DFT results

crystal; symmetry; functional; result
K₂Sr(SeO₄)₂; R-3m; r2SCAN meta-GGA; "K 3p PDOS per atom integrated over occupied states 6.0; occupied K 3p band centre relative to the VBM -10.68 eV; Se 4p PDOS per atom integrated over occupied states 1.4; occupied Se 4p band centre relative to the VBM -4.86 eV; O 2p PDOS per atom integrated over occupied states 5.0; occupied O 2p band centre relative to the VBM -1.79 eV"
BaAg₂VSe₃S; P1; r²SCAN+rVV10; "Ag 4d PDOS per atom integrated over occupied states 9.8; barycentre of the filled part of the Ag 4d band referenced to the Fermi energy -4.30 eV; Ba 5p PDOS per atom integrated over occupied states 6.0; barycentre of the filled part of the Ba 5p band referenced to the Fermi energy -13.33 eV; V 3d PDOS per atom integrated over occupied states 3.7; barycentre of the filled part of the V 3d band referenced to the Fermi energy -2.58 eV"
ScNb₅Ru₆; P2/m; r2SCAN meta-GGA; "Sc 3d PDOS per atom integrated over occupied states 1.8; barycentre of the filled part of the Sc 3d band referenced to the Fermi energy -2.84 eV; Nb 4d PDOS per atom integrated over occupied states 4.0; barycentre of the filled part of the Nb 4d band referenced to the Fermi energy -3.13 eV; Ru 4d PDOS per atom integrated over occupied states 7.3; barycentre of the filled part of the Ru 4d band referenced to the Fermi energy -3.08 eV"
Hf₃Zr₂TaN₆; C2/m; r2SCAN meta-GGA; "N 2p PDOS per atom integrated over occupied states 4.1; barycentre of the filled part of the N 2p band referenced to the Fermi energy -5.89 eV"
Y₄SnGeC; Cmcm; r2SCAN meta-GGA; "Y 4d PDOS per atom integrated over occupied states 1.9; Sn 5s PDOS per atom integrated over occupied states 1.4; barycentre of the filled part of the Sn 5s band referenced to the Fermi energy -7.47 eV; Sn 5p PDOS per atom integrated over occupied states 3.3; barycentre of the filled part of the Sn 5p band referenced to the Fermi energy -2.00 eV; Ge 4s PDOS per atom integrated over occupied states 1.4"
La₂Co₂In; Cmmm; r2SCAN meta-GGA; "La 5d PDOS per atom integrated over occupied states 2.3; barycentre of the filled part of the La 5d band referenced to the Fermi energy -1.93 eV; La 4f PDOS per atom integrated over occupied states 0.2; barycentre of the filled part of the La 4f band referenced to the Fermi energy -1.29 eV; Co 3d PDOS per atom integrated over occupied states 7.8; barycentre of the filled part of the Co 3d band referenced to the Fermi energy -2.16 eV"
La₄IrZn₃; P4/mmm; r2SCAN meta-GGA; "La 5d PDOS per atom integrated over occupied states 2.5; barycentre of the filled part of the La 5d band referenced to the Fermi energy -1.90 eV; La 4f PDOS per atom integrated over occupied states 0.2; barycentre of the filled part of the La 4f band referenced to the Fermi energy -1.32 eV; Ir 5d PDOS per atom integrated over occupied states 8.1; barycentre of the filled part of the Ir 5d band referenced to the Fermi energy -2.30 eV"
CaCoRuC₂; I-4m2; r2SCAN meta-GGA; "Co 3d PDOS per atom integrated over occupied states 7.8; barycentre of the filled part of the Co 3d band referenced to the Fermi energy -2.22 eV; Ru 4d PDOS per atom integrated over occupied states 6.8; barycentre of the filled part of the Ru 4d band referenced to the Fermi energy -3.95 eV; C 2p PDOS per atom integrated over occupied states 3.4; barycentre of the filled part of the C 2p band referenced to the Fermi energy -4.66 eV"
SrPtSb; I4₁md; r²SCAN+rVV10; "Pt 5d PDOS per atom integrated over occupied states 9.3; barycentre of the filled part of the Pt 5d band referenced to the Fermi energy -3.03 eV; Sb 5s PDOS per atom integrated over occupied states 1.7; barycentre of the filled part of the Sb 5s band referenced to the Fermi energy -9.70 eV; Sb 5p PDOS per atom integrated over occupied states 4.0; barycentre of the filled part of the Sb 5p band referenced to the Fermi energy -2.91 eV"
Hf3AuC; Pm-3m; r2SCAN meta-GGA; "Hf 5d PDOS per atom integrated over occupied states 3.0; barycentre of the filled part of the Hf 5d band referenced to the Fermi energy -2.72 eV; Au 5d PDOS per atom integrated over occupied states 9.4; barycentre of the filled part of the Au 5d band referenced to the Fermi energy -4.97 eV; C 2p PDOS per atom integrated over occupied states 3.4; barycentre of the filled part of the C 2p band referenced to the Fermi energy -3.92 eV"
NdFeSi; P4/nmm; r2SCAN meta-GGA; "Nd 5d PDOS per atom integrated over occupied states 2.4; barycentre of the filled part of the Nd 5d band referenced to the Fermi energy -2.13 eV; Fe 3d PDOS per atom integrated over occupied states 6.8; barycentre of the filled part of the Fe 3d band referenced to the Fermi energy -2.56 eV; Si 3p PDOS per atom integrated over occupied states 3.1; barycentre of the filled part of the Si 3p band referenced to the Fermi energy -2.91 eV"
LiCa₂Fe₂N₃; C2/c; r2SCAN meta-GGA; "Fe 3d PDOS per atom integrated over occupied states 6.4; occupied Fe 3d band centre relative to the VBM -3.09 eV; N 2p PDOS per atom integrated over occupied states 4.5; occupied N 2p band centre relative to the VBM -3.63 eV"
Cu6Au5In; Cmmm; r2SCAN meta-GGA; "Cu 3d PDOS per atom integrated over occupied states 9.8; barycentre of the filled part of the Cu 3d band referenced to the Fermi energy -2.71 eV; Au 5d PDOS per atom integrated over occupied states 9.7; barycentre of the filled part of the Au 5d band referenced to the Fermi energy -4.92 eV; In 5s PDOS per atom integrated over occupied states 1.3; barycentre of the filled part of the In 5s band referenced to the Fermi energy -6.50 eV"
BiFeSe; P2₁/c; r2SCAN meta-GGA; "Se 4p PDOS per atom integrated over occupied states 4.6; barycentre of the filled part of the Se 4p band referenced to the Fermi energy -4.18 eV"
VTeF₂; P2/c; r²SCAN+U+rVV10; "V 3d PDOS per atom integrated over occupied states 3.4; barycentre of the filled part of the V 3d band referenced to the Fermi energy -1.22 eV; Te 5s PDOS per atom integrated over occupied states 1.9; barycentre of the filled part of the Te 5s band referenced to the Fermi energy -11.18 eV; Te 5p PDOS per atom integrated over occupied states 4.0; barycentre of the filled part of the Te 5p band referenced to the Fermi energy -2.62 eV"
TbMo₆Se₈ Chevrel phase; -; r2SCAN meta-GGA; "Tb 5d PDOS per atom integrated over occupied states 1.8; Mo 4d PDOS per atom integrated over occupied states 5.2; barycentre of the filled part of the Mo 4d band referenced to the Fermi energy -2.46 eV; Se 4p PDOS per atom integrated over occupied states 4.4; barycentre of the filled part of the Se 4p band referenced to the Fermi energy -3.58 eV"
Sr₂Cu₂CoO₂Se₂; I4/mmm; r2SCAN meta-GGA; "Cu 3d PDOS per atom integrated over occupied states 9.8; occupied Cu 3d band centre relative to the VBM -2.10 eV; Co 3d PDOS per atom integrated over occupied states 7.3; occupied Co 3d band centre relative to the VBM -2.31 eV; O 2p PDOS per atom integrated over occupied states 5.3; occupied O 2p band centre relative to the VBM -3.54 eV"
La₂Au₄GaSn₃; P-4m2; r2SCAN meta-GGA; "Ga 4s PDOS per atom integrated over occupied states 1.4; barycentre of the filled part of the Ga 4s band referenced to the Fermi energy -6.21 eV; Ga 4p PDOS per atom integrated over occupied states 2.3; barycentre of the filled part of the Ga 4p band referenced to the Fermi energy -3.26 eV; Sn 5s PDOS per atom integrated over occupied states 1.4; barycentre of the filled part of the Sn 5s band referenced to the Fermi energy -7.86 eV"
La₅Sb₂; C2/c; r²SCAN+rVV10; "Sb 5p PDOS per atom integrated over occupied states 3.5; barycentre of the filled part of the Sb 5p band referenced to the Fermi energy -2.71 eV"
ScPd₃Au₃; R-3; r2SCAN meta-GGA; "Sc 3d PDOS per atom integrated over occupied states 1.7; barycentre of the filled part of the Sc 3d band referenced to the Fermi energy -2.98 eV; Pd 4d PDOS per atom integrated over occupied states 9.4; barycentre of the filled part of the Pd 4d band referenced to the Fermi energy -2.64 eV; Au 5d PDOS per atom integrated over occupied states 9.7; barycentre of the filled part of the Au 5d band referenced to the Fermi energy -4.54 eV"
Hf3IrSi3; C2/m; r2SCAN meta-GGA; "Hf 5d PDOS per atom integrated over occupied states 3.2; barycentre of the filled part of the Hf 5d band referenced to the Fermi energy -2.73 eV; Ir 5d PDOS per atom integrated over occupied states 8.1; barycentre of the filled part of the Ir 5d band referenced to the Fermi energy -3.95 eV; Si 3p PDOS per atom integrated over occupied states 2.9; barycentre of the filled part of the Si 3p band referenced to the Fermi energy -4.26 eV"
Y₅MgRh₄; P4/mmm; r2SCAN meta-GGA; "Y 4d PDOS per atom integrated over occupied states 2.1; barycentre of the filled part of the Y 4d band referenced to the Fermi energy -2.29 eV; Rh 4d PDOS per atom integrated over occupied states 8.4; barycentre of the filled part of the Rh 4d band referenced to the Fermi energy -2.47 eV"
La7Pt2Te2; Imm2; r2SCAN meta-GGA; "Te 5s PDOS per atom integrated over occupied states 1.6; barycentre of the filled part of the Te 5s band referenced to the Fermi energy -11.94 eV; Te 5p PDOS per atom integrated over occupied states 4.4; barycentre of the filled part of the Te 5p band referenced to the Fermi energy -3.71 eV"
NbFe₄Al₃; P4/mmm; r2SCAN meta-GGA; "Nb 4d PDOS per atom integrated over occupied states 4.4; barycentre of the filled part of the Nb 4d band referenced to the Fermi energy -2.66 eV; Fe 3d PDOS per atom integrated over occupied states 6.9; barycentre of the filled part of the Fe 3d band referenced to the Fermi energy -2.11 eV; Al 3p PDOS per atom integrated over occupied states 2.4; barycentre of the filled part of the Al 3p band referenced to the Fermi energy -3.65 eV"
La₄As₂Cl₃; P-3m1; r²SCAN+rVV10; "As 4p PDOS per atom integrated over occupied states 3.7; barycentre of the filled part of the As 4p band referenced to the Fermi energy -2.86 eV; Cl 3p PDOS per atom integrated over occupied states 5.3; barycentre of the filled part of the Cl 3p band referenced to the Fermi energy -5.99 eV"
Ba₃SeS₂; C2/c; r²SCAN+rVV10; "Ba 5p PDOS per atom integrated over occupied states 6.0; occupied Ba 5p band centre relative to the VBM -11.70 eV; Se 4p PDOS per atom integrated over occupied states 5.5; occupied Se 4p band centre relative to the VBM -0.72 eV; S 3p PDOS per atom integrated over occupied states 5.5; occupied S 3p band centre relative to the VBM -0.86 eV"
Ba₃Pb(BO₃)₃; R-3; r2SCAN meta-GGA; "Ba 5p PDOS per atom integrated over occupied states 5.9; occupied Ba 5p band centre relative to the VBM -10.87 eV; Pb 6s PDOS per atom integrated over occupied states 1.4; occupied Pb 6s band centre relative to the VBM -6.21 eV; Pb 6p PDOS per atom integrated over occupied states 0.9; occupied Pb 6p band centre relative to the VBM -4.18 eV"
KCuPaS₄; P2₁/m; r2SCAN meta-GGA; "K 3p PDOS per atom integrated over occupied states 6.0; barycentre of the filled part of the K 3p band referenced to the Fermi energy -13.83 eV; Cu 3d PDOS per atom integrated over occupied states 9.5; barycentre of the filled part of the Cu 3d band referenced to the Fermi energy -2.87 eV; Pa 6d PDOS per atom integrated over occupied states 2.7; Pa 5f PDOS per atom integrated over occupied states 1.7"
MnPd₄Sb; C2/m; r2SCAN meta-GGA; "Sb 5p PDOS per atom integrated over occupied states 3.3; barycentre of the filled part of the Sb 5p band referenced to the Fermi energy -4.69 eV"
Pd₇Ga₂Sn; I4/mmm; r2SCAN meta-GGA; "Sn 5s PDOS per atom integrated over occupied states 1.4; barycentre of the filled part of the Sn 5s band referenced to the Fermi energy -7.88 eV; Sn 5p PDOS per atom integrated over occupied states 2.4; barycentre of the filled part of the Sn 5p band referenced to the Fermi energy -4.20 eV"
MgAl₂O₄; R3m; r2SCAN meta-GGA; "Al 3p PDOS per atom integrated over occupied states 0.7; occupied Al 3p band centre relative to the VBM -3.74 eV; O 2p PDOS per atom integrated over occupied states 5.3; occupied O 2p band centre relative to the VBM -2.54 eV"
La₄MgMo₂O₁₂; P-1; r²SCAN+U; "La 5d PDOS per atom integrated over occupied states 1.1; occupied La 5d band centre relative to the VBM -3.90 eV; La 4f PDOS per atom integrated over occupied states 0.2; occupied La 4f band centre relative to the VBM -2.90 eV; Mo 4d PDOS per atom integrated over occupied states 3.5; occupied Mo 4d band centre relative to the VBM -4.74 eV"